Within r2SCAN + Boltzmann transport, bcc Mo(100) roughened by 0.5 monolayer of its own atoms on random lattice sites (average of 2 samples, 159 Å² surface supercell) (remark: this method missed its lab check; the bare face reconstructs in this cell) is found to have a degree of diffuse electron scattering, 1 - p (0 when purely specular) of 0.813 and a resistivity size-effect coefficient per surface, Δρ × t, thick-film limit of 10.41 μΩ cm nm.
Within PBEsol + Boltzmann transport, hcp Ru(0001) with an ordered adlayer of one O atom per primitive surface cell (single primitive cell in the surface plane, no lateral supercell) (remark: the same calculation in r2SCAN missed its lab check; the layer's order was imposed; the layer has no moiré or disorder to scatter from) is found to have a degree of diffuse electron scattering, 1 - p (0 when purely specular) of 0.030 and a resistivity size-effect coefficient per surface, Δρ × t, thick-film limit of 0.22 μΩ cm nm.
Al-terminated C2/m Al8Mo3(100) with a flat, clean surface (cut with its top layer 0.37 Å above the next (Al) layer, termination variant 1, primitive surface cell, cell with β = 101°) was studied in PBEsol + Boltzmann transport (remark: the same calculation in r2SCAN missed its lab check on pure metals), where its degree of diffuse electron scattering, 1 - p (0 when purely specular) equals 0.118, its surface-scattering contribution to the resistivity–thickness product per surface, thick-film limit, averaged over current directions equals 133.18 μΩ cm nm, its resistivity increase due to surface scattering times film thickness, per surface, for thick films carrying current along [010] equals 78.17 μΩ cm nm, its resistivity increase due to surface scattering times film thickness, per surface, for thick films carrying current along [001] equals 185.81 μΩ cm nm, its unrelaxed 1 − p, with p the Fuchs specularity parameter (0 for specular reflection) equals 0.115 and its (ρ − ρ_bulk)·d per surface of a thick film in the fully diffuse limit equals 1129.89 μΩ cm nm.
Within r2SCAN + Boltzmann transport, CsCl-type IrAl(110) roughened by a half-monolayer strip of its own atoms between two straight steps (step spacing ≈ 12.7 Å, surface cell area 76 Å²) (remark: this method missed its lab check on pure metals) is found to have a degree of diffuse electron scattering, 1 - p (0 when purely specular) of 0.436, a surface-scattering contribution to the resistivity–thickness product per surface, thick-film limit, averaged over current directions of 18.95 μΩ cm nm, a single-surface contribution to Δρ·d in a thick film with [001] current parallel to the steps of 11.30 μΩ cm nm and a size-effect resistivity increase × thickness for one surface (thick film, J ∥ [1-10], J ⊥ steps) of 26.44 μΩ cm nm.
C54 TiSi2(001) under a thin melt-quenched SiO2 layer deposited with about 4 extra O atoms per nm² (layer of 42 atoms per nm², mean of 2 samples, 157 Å² surface cell, with a the shortest axis and c the longest) was studied in LAK + Boltzmann transport (remark: the same calculation in r2SCAN missed its lab check on pure metals; a learned potential made the layer; the bare face reconstructs in this cell), where its degree of diffuse electron scattering, 1 - p (0 when purely specular) equals 0.826, its surface-scattering contribution to the resistivity–thickness product per surface, thick-film limit, averaged over current directions equals 13.52 μΩ cm nm, its resistivity increase due to surface scattering times film thickness, per surface, for thick films carrying current along [100] equals 15.24 μΩ cm nm and its resistivity increase due to surface scattering times film thickness, per surface, for thick films carrying current along [010] equals 11.77 μΩ cm nm.
Within LAK + Boltzmann transport, Al-terminated C15 Al2Sc(100) with a flat, clean surface (primitive surface cell) (remark: the same calculation in r2SCAN missed its lab check on pure metals) is found to have a degree of diffuse electron scattering, 1 - p (0 when purely specular) of 0.407, a surface-scattering contribution to the resistivity–thickness product per surface, thick-film limit, averaged over current directions of 9.71 μΩ cm nm, an excess resistivity–thickness product per surface in the thick-film limit, along the less resistive of two orthogonal in-plane directions of 8.63 μΩ cm nm, an excess resistivity–thickness product per surface of a thick film for transport along the more resistive of two orthogonal surface directions of 10.80 μΩ cm nm, an unrelaxed 1 − p, with p the Fuchs specularity parameter (0 for specular reflection) of 0.411 and a (ρ − ρ_bulk)·d per surface of a thick film in the fully diffuse limit of 23.87 μΩ cm nm.
Within LAK + Boltzmann transport, O adatom on Si-terminated CoSi2(100) (fluorite structure), one per surface cell (cell cross-section parallel to the surface: 113 Å²) (remark: the same calculation in r2SCAN missed its lab check on pure metals; the bare face reconstructs in this cell) is found to have a degree of diffuse electron scattering, 1 - p (0 when purely specular) of 0.646, a resistivity size-effect coefficient per surface, Δρ × t, thick-film limit of 10.52 μΩ cm nm, an effective diffuse-scattering area per defect of 0.7 Å² and a defect-induced increase in the resistivity-thickness product, scaled to a defect density of 1 nm⁻² of 0.12 μΩ cm nm.
the interface between CsCl-type RhAl(110) and a thin melt-quenched Ru overlayer (32×10¹⁴ atoms/cm² in the layer, 2-sample average, 100 Å² lateral cell) was studied in LAK + Boltzmann transport (remark: the same calculation in r2SCAN missed its lab check on pure metals; a learned potential made the layer; so thin a layer can crystallize, which makes the result depend on the cell; a wider cell would probably scatter more), where its degree of diffuse electron scattering, 1 - p (0 when purely specular) equals 0.289, its surface-scattering contribution to the resistivity–thickness product per surface, thick-film limit, averaged over current directions equals 8.46 μΩ cm nm, its resistivity increase due to surface scattering times film thickness, per surface, for thick films carrying current along [001] equals 6.58 μΩ cm nm and its resistivity increase due to surface scattering times film thickness, per surface, for thick films carrying current along [1-10] equals 10.75 μΩ cm nm.
Within r2SCAN + Boltzmann transport, L10 TiAl(111) roughened by 0.5 monolayer of its own atoms on random lattice sites (average of 2 samples, 111 Å² surface supercell) (remark: this method missed its lab check on pure metals; a lower electronic state was found but not used) is found to have a degree of diffuse electron scattering, 1 - p (0 when purely specular) of 0.873, a surface-scattering contribution to the resistivity–thickness product per surface, thick-film limit, averaged over current directions of 15.93 μΩ cm nm, a resistivity increase due to surface scattering times film thickness, per surface, for thick films carrying current along [1-10] of 12.41 μΩ cm nm and a resistivity increase due to surface scattering times film thickness, per surface, for thick films carrying current along [11-2] of 19.45 μΩ cm nm.
Within LAK + Boltzmann transport, L12 Al3Zr(111) roughened by 0.5 monolayer of its own atoms on random lattice sites (mean of 2 samples, 116 Å² surface cell) (remark: the same calculation in r2SCAN missed its lab check on pure metals; a wider cell would probably scatter more) is found to have a degree of diffuse electron scattering, 1 - p (0 when purely specular) of 0.607 and a resistivity size-effect coefficient per surface, Δρ × t, thick-film limit of 10.67 μΩ cm nm.
Within r2SCAN + Boltzmann transport, Si-terminated C54 TiSi2(010) with 8.0 O atoms per nm², deposited at random and annealed (mean of 2 samples, cut with its top layer 0.72 Å above the next (Ti) layer, 163 Å² surface cell, with a the shortest axis and c the longest) (remark: this method missed its lab check on pure metals; the bare face reconstructs in this cell) is found to have a degree of diffuse electron scattering, 1 - p (0 when purely specular) of 0.768, a surface-scattering contribution to the resistivity–thickness product per surface, thick-film limit, averaged over current directions of 14.87 μΩ cm nm, a resistivity increase due to surface scattering times film thickness, per surface, for thick films carrying current along [100] of 14.21 μΩ cm nm and a resistivity increase due to surface scattering times film thickness, per surface, for thick films carrying current along [001] of 15.54 μΩ cm nm.
Within PBEsol + Boltzmann transport, L12 Al3Li(111) under a thin melt-quenched SiO2 layer (38×10¹⁴ atoms/cm² in the layer, 2-sample average, 111 Å² lateral cell) (remark: the same calculation in r2SCAN missed its lab check on pure metals; a learned potential made the layer) is found to have a degree of diffuse electron scattering, 1 - p (0 when purely specular) of 0.931 and a resistivity size-effect coefficient per surface, Δρ × t, thick-film limit of 13.17 μΩ cm nm.
Mo/Si-terminated A15 Mo3Si(100) with a flat, clean surface (single primitive cell in the surface plane, no lateral supercell) was studied in LAK + Boltzmann transport (remark: the same calculation in r2SCAN missed its lab check on pure metals), where its degree of diffuse electron scattering, 1 - p (0 when purely specular) equals 0.104, its surface-scattering contribution to the resistivity–thickness product per surface, thick-film limit, averaged over current directions equals 2.10 μΩ cm nm, its excess resistivity–thickness product per surface in the thick-film limit, along the less resistive of two orthogonal in-plane directions equals 2.05 μΩ cm nm, its excess resistivity–thickness product per surface of a thick film for transport along the more resistive of two orthogonal surface directions equals 2.14 μΩ cm nm, its unrelaxed 1 − p, with p the Fuchs specularity parameter (0 for specular reflection) equals 0.120 and its (ρ − ρ_bulk)·d per surface of a thick film in the fully diffuse limit equals 20.15 μΩ cm nm.
bcc W(110) under a thin melt-quenched SiC layer (layer of 44 atoms per nm², mean of 2 samples, 114 Å² surface cell) was studied in LAK + Boltzmann transport (remark: the same calculation in r2SCAN missed its lab check; a learned potential made the layer), where its degree of diffuse electron scattering, 1 - p (0 when purely specular) equals 0.643, its surface-scattering contribution to the resistivity–thickness product per surface, thick-film limit, averaged over current directions equals 10.50 μΩ cm nm, its resistivity increase due to surface scattering times film thickness, per surface, for thick films carrying current along [001] equals 14.59 μΩ cm nm and its resistivity increase due to surface scattering times film thickness, per surface, for thick films carrying current along [1-10] equals 6.38 μΩ cm nm.
Within r2SCAN + Boltzmann transport, fcc Cu(110) with a single Ta adatom per supercell (cell cross-section parallel to the surface: 108 Å²) (remark: this method missed its lab check) is found to have a degree of diffuse electron scattering, 1 - p (0 when purely specular) of 0.636, a surface-scattering contribution to the resistivity–thickness product per surface, thick-film limit, averaged over current directions of 8.37 μΩ cm nm, a resistivity increase due to surface scattering times film thickness, per surface, for thick films carrying current along [1-10] of 8.26 μΩ cm nm, a resistivity increase due to surface scattering times film thickness, per surface, for thick films carrying current along [001] of 8.48 μΩ cm nm, an effective diffuse-scattering area per defect of 57.2 Å² and a defect-induced increase in the resistivity-thickness product, scaled to a defect density of 1 nm⁻² of 7.52 μΩ cm nm.
Within LAK + Boltzmann transport, CsCl-type RuSi(110) + 1 adsorbed N atom per cell (cell cross-section parallel to the surface: 96 Å²) (remark: the same calculation in r2SCAN missed its lab check on pure metals; a wider cell would probably scatter more) is found to have a degree of diffuse electron scattering, 1 - p (0 when purely specular) of 0.441, a surface-scattering contribution to the resistivity–thickness product per surface, thick-film limit, averaged over current directions of 14.26 μΩ cm nm, a resistivity increase due to surface scattering times film thickness, per surface, for thick films carrying current along [001] of 9.91 μΩ cm nm, a resistivity increase due to surface scattering times film thickness, per surface, for thick films carrying current along [1-10] of 18.70 μΩ cm nm, an effective diffuse-scattering area per defect of 14.4 Å² and a defect-induced increase in the resistivity-thickness product, scaled to a defect density of 1 nm⁻² of 4.66 μΩ cm nm.
Within r2SCAN + Boltzmann transport, melt-quenched SiC thin film on bcc Mo(110) (45×10¹⁴ atoms/cm² in the layer, 2-sample average, 112 Å² lateral cell) (remark: this method missed its lab check; a learned potential made the layer) is found to have a degree of diffuse electron scattering, 1 - p (0 when purely specular) of 0.739, a surface-scattering contribution to the resistivity–thickness product per surface, thick-film limit, averaged over current directions of 7.79 μΩ cm nm, a resistivity increase due to surface scattering times film thickness, per surface, for thick films carrying current along [001] of 9.35 μΩ cm nm and a resistivity increase due to surface scattering times film thickness, per surface, for thick films carrying current along [1-10] of 6.23 μΩ cm nm.
Within PBEsol + Boltzmann transport, C11b MoSi2(100) with a flat, clean surface (single primitive cell in the surface plane, no lateral supercell) (remark: the same calculation in r2SCAN missed its lab check on pure metals) is found to have a degree of diffuse electron scattering, 1 - p (0 when purely specular) of 0.036, a surface-scattering contribution to the resistivity–thickness product per surface, thick-film limit, averaged over current directions of 2.66 μΩ cm nm, a resistivity increase due to surface scattering times film thickness, per surface, for thick films carrying current along [010] of 1.64 μΩ cm nm, a resistivity increase due to surface scattering times film thickness, per surface, for thick films carrying current along [001] of 3.70 μΩ cm nm, an unrelaxed 1 − p, with p the Fuchs specularity parameter (0 for specular reflection) of 0.052 and a (ρ − ρ_bulk)·d per surface of a thick film in the fully diffuse limit of 74.05 μΩ cm nm.
Within PBEsol + Boltzmann transport, the interface between MnP-type NiSi(010) and a thin melt-quenched Ta overlayer (26×10¹⁴ atoms/cm² in the layer, 2-sample average, 114 Å² lateral cell) (remark: the same calculation in r2SCAN missed its lab check on pure metals; a learned potential made the layer; so thin a layer can crystallize, which makes the result depend on the cell) is found to have a degree of diffuse electron scattering, 1 - p (0 when purely specular) of 0.873, a surface-scattering contribution to the resistivity–thickness product per surface, thick-film limit, averaged over current directions of 18.97 μΩ cm nm, a resistivity increase due to surface scattering times film thickness, per surface, for thick films carrying current along [100] of 14.42 μΩ cm nm and a resistivity increase due to surface scattering times film thickness, per surface, for thick films carrying current along [001] of 23.52 μΩ cm nm.
fcc Ir(100) with a F coverage of 7.6 atoms/nm², randomly deposited and annealed (average of 2 samples, 118 Å² surface supercell) was studied in PBEsol + Boltzmann transport (remark: the same calculation in r2SCAN missed its lab check), where its degree of diffuse electron scattering, 1 - p (0 when purely specular) equals 0.802 and its resistivity size-effect coefficient per surface, Δρ × t, thick-film limit equals 5.89 μΩ cm nm.
Within r2SCAN + Boltzmann transport, Co/Si-terminated B20 CoSi(100) with a flat, clean surface (cut with its top layer 0.87 Å above the next (Co/Si) layer, primitive surface cell) (remark: this method missed its lab check on pure metals; leaves out conduction by topological surface states) is found to have a degree of diffuse electron scattering, 1 - p (0 when purely specular) of 0.147, a surface-scattering contribution to the resistivity–thickness product per surface, thick-film limit, averaged over current directions of 30.02 μΩ cm nm, an excess resistivity–thickness product per surface in the thick-film limit, along the less resistive of two orthogonal in-plane directions of 28.67 μΩ cm nm, an excess resistivity–thickness product per surface of a thick film for transport along the more resistive of two orthogonal surface directions of 31.36 μΩ cm nm, an unrelaxed 1 − p, with p the Fuchs specularity parameter (0 for specular reflection) of 0.142 and a (ρ − ρ_bulk)·d per surface of a thick film in the fully diffuse limit of 204.40 μΩ cm nm.
Within r2SCAN + Boltzmann transport, D022 Al3Ti(112) under a thin melt-quenched Al2O3 layer (layer of 50 atoms per nm², mean of 2 samples, 110 Å² surface cell) (remark: this method missed its lab check on pure metals; a learned potential made the layer) is found to have a degree of diffuse electron scattering, 1 - p (0 when purely specular) of 0.876, a surface-scattering contribution to the resistivity–thickness product per surface, thick-film limit, averaged over current directions of 22.11 μΩ cm nm, a resistivity increase due to surface scattering times film thickness, per surface, for thick films carrying current along [11-1] of 26.25 μΩ cm nm and a resistivity increase due to surface scattering times film thickness, per surface, for thick films carrying current along [1-10] of 17.97 μΩ cm nm.
Within r2SCAN + Boltzmann transport, bcc W(100) slab with one C adsorbate atom per surface supercell (cell cross-section parallel to the surface: 161 Å²) (remark: this method missed its lab check; the bare face reconstructs in this cell) is found to have a degree of diffuse electron scattering, 1 - p (0 when purely specular) of 0.660, a resistivity size-effect coefficient per surface, Δρ × t, thick-film limit of 12.85 μΩ cm nm, an effective diffuse-scattering area per defect of 37.4 Å² and a defect-induced increase in the resistivity-thickness product, scaled to a defect density of 1 nm⁻² of 7.28 μΩ cm nm.
fcc Cu(111) substrate with a thin melt-and-quench AlN coating (43×10¹⁴ atoms/cm² in the layer, 2-sample average, 89 Å² lateral cell) was studied in LAK + Boltzmann transport (remark: the same calculation in r2SCAN missed its lab check; a learned potential made the layer; a lower electronic state was found but not used), where its degree of diffuse electron scattering, 1 - p (0 when purely specular) equals 0.612 and its resistivity size-effect coefficient per surface, Δρ × t, thick-film limit equals 7.19 μΩ cm nm.
Within LAK + Boltzmann transport, O-covered RhSi(010) (MnP structure type), 15.6 O atoms nm⁻², random deposition followed by annealing (average of 2 samples, 142 Å² surface supercell) (remark: the same calculation in r2SCAN missed its lab check on pure metals) is found to have a degree of diffuse electron scattering, 1 - p (0 when purely specular) of 0.896, a surface-scattering contribution to the resistivity–thickness product per surface, thick-film limit, averaged over current directions of 181.72 μΩ cm nm, a resistivity increase due to surface scattering times film thickness, per surface, for thick films carrying current along [100] of 317.43 μΩ cm nm and a resistivity increase due to surface scattering times film thickness, per surface, for thick films carrying current along [001] of 46.53 μΩ cm nm.
Within PBEsol + Boltzmann transport, L12 Al3Li(111) roughened by a half-monolayer strip of its own atoms between two straight steps (step spacing ≈ 14.7 Å, surface cell area 166 Å²) (remark: the same calculation in r2SCAN missed its lab check on pure metals) is found to have a degree of diffuse electron scattering, 1 - p (0 when purely specular) of 0.747, a surface-scattering contribution to the resistivity–thickness product per surface, thick-film limit, averaged over current directions of 10.56 μΩ cm nm, a single-surface contribution to Δρ·d in a thick film with [10-1] current parallel to the steps of 9.94 μΩ cm nm and a size-effect resistivity increase × thickness for one surface (thick film, J ∥ [1-21], J ⊥ steps) of 11.16 μΩ cm nm.
CsCl-type RhAl(110) + 1 adsorbed N atom per cell (cell cross-section parallel to the surface: 100 Å²) was studied in LAK + Boltzmann transport (remark: the same calculation in r2SCAN missed its lab check on pure metals; a wider cell would probably scatter more), where its degree of diffuse electron scattering, 1 - p (0 when purely specular) equals 0.273, its surface-scattering contribution to the resistivity–thickness product per surface, thick-film limit, averaged over current directions equals 8.01 μΩ cm nm, its resistivity increase due to surface scattering times film thickness, per surface, for thick films carrying current along [001] equals 7.27 μΩ cm nm, its resistivity increase due to surface scattering times film thickness, per surface, for thick films carrying current along [1-10] equals 9.05 μΩ cm nm, its effective diffuse-scattering area per defect equals 17.4 Å² and its defect-induced increase in the resistivity-thickness product, scaled to a defect density of 1 nm⁻² equals 5.11 μΩ cm nm.
atomic oxygen on the aluminum-terminated (111) facet of NiAl in the CsCl structure (one adatom per cell) (cell cross-section parallel to the surface: 128 Å²) was studied in PBEsol + Boltzmann transport (remark: the same calculation in r2SCAN missed its lab check on pure metals), where its degree of diffuse electron scattering, 1 - p (0 when purely specular) equals 0.789, its resistivity size-effect coefficient per surface, Δρ × t, thick-film limit equals 12.35 μΩ cm nm, its effective diffuse-scattering area per defect equals 3.1 Å² and its defect-induced increase in the resistivity-thickness product, scaled to a defect density of 1 nm⁻² equals 0.48 μΩ cm nm.
Within LAK + Boltzmann transport, Al-terminated C2/m CuAl(001) roughened by 0.5 monolayer of its own atoms on random lattice sites (mean of 2 samples, cut with its top layer 0.22 Å above the next (Al) layer, termination variant 1, 146 Å² surface cell, cell with β = 125°) (remark: the same calculation in r2SCAN missed its lab check on pure metals; the bare face reconstructs in this cell) is found to have a degree of diffuse electron scattering, 1 - p (0 when purely specular) of 0.871, a surface-scattering contribution to the resistivity–thickness product per surface, thick-film limit, averaged over current directions of 20.48 μΩ cm nm, a resistivity increase due to surface scattering times film thickness, per surface, for thick films carrying current along [010] of 16.41 μΩ cm nm and a resistivity increase due to surface scattering times film thickness, per surface, for thick films carrying current along [100] of 24.54 μΩ cm nm.
clean OsAl(110) surface (CsCl-type structure) (single primitive cell in the surface plane, no lateral supercell) was studied in PBEsol + SOC + Boltzmann transport (remark: the same calculation in r2SCAN missed its lab check on pure metals; the bare face reconstructs in a wider cell), where its degree of diffuse electron scattering, 1 - p (0 when purely specular) equals 0.417, its surface-scattering contribution to the resistivity–thickness product per surface, thick-film limit, averaged over current directions equals 4.85 μΩ cm nm, its resistivity increase due to surface scattering times film thickness, per surface, for thick films carrying current along [001] equals 1.51 μΩ cm nm, its resistivity increase due to surface scattering times film thickness, per surface, for thick films carrying current along [1-10] equals 8.18 μΩ cm nm, its unrelaxed 1 − p, with p the Fuchs specularity parameter (0 for specular reflection) equals 0.414 and its (ρ − ρ_bulk)·d per surface of a thick film in the fully diffuse limit equals 11.63 μΩ cm nm.
Al/Pd-terminated B20 PdAl(210) with a flat, clean surface (cut with its top layer 0.21 Å above the next (Al/Pd) layer, primitive surface cell) was studied in LAK + Boltzmann transport (remark: the same calculation in r2SCAN missed its lab check on pure metals; leaves out conduction by topological surface states), where its degree of diffuse electron scattering, 1 - p (0 when purely specular) equals 0.641, its surface-scattering contribution to the resistivity–thickness product per surface, thick-film limit, averaged over current directions equals 21.50 μΩ cm nm, its resistivity increase due to surface scattering times film thickness, per surface, for thick films carrying current along [001] equals 18.25 μΩ cm nm, its resistivity increase due to surface scattering times film thickness, per surface, for thick films carrying current along [1-20] equals 24.86 μΩ cm nm, its unrelaxed 1 − p, with p the Fuchs specularity parameter (0 for specular reflection) equals 0.664 and its (ρ − ρ_bulk)·d per surface of a thick film in the fully diffuse limit equals 33.54 μΩ cm nm.
Within LAK + Boltzmann transport, D022 Al3Ti(112) with one adsorbed N atom per cell (cell cross-section parallel to the surface: 110 Å²) (remark: the same calculation in r2SCAN missed its lab check on pure metals) is found to have a degree of diffuse electron scattering, 1 - p (0 when purely specular) of 0.850, a surface-scattering contribution to the resistivity–thickness product per surface, thick-film limit, averaged over current directions of 21.46 μΩ cm nm, a resistivity increase due to surface scattering times film thickness, per surface, for thick films carrying current along [11-1] of 25.04 μΩ cm nm, a resistivity increase due to surface scattering times film thickness, per surface, for thick films carrying current along [1-10] of 17.87 μΩ cm nm, an effective diffuse-scattering area per defect of 17.5 Å² and a defect-induced increase in the resistivity-thickness product, scaled to a defect density of 1 nm⁻² of 4.43 μΩ cm nm.